1. CuAu₉ [#10]: DFT-PBEsol volume 16.5 Å³/atom